Calculated properties

CaRuNiSi$_{2}$ in I$\bar{4}$m2, no. 119 (on the lattice of CaRuPtSi2) was studied in DFT (LDA), where its theoretical band gap equals 0.00 eV.
Within DFT (r2SCAN), antiperovskite Mn$_{3}$HgN (remark: not the ground state) is found to have a frequency of the lowest Γ-point optical mode (negative values denote imaginary frequencies) of 130.5 cm^-1.
ordered In$_{0.5}$Al$_{1.5}$NSb in Cm, no. 8 was studied in hybrid DFT (HSE06), where its theoretical band gap equals 0.00 eV.
Within DFT (PBEsol), BeCuAlSe$_{3}$ in Cm, no. 8 (remark: doubtful) is found to have a static dielectric constant of 9.5.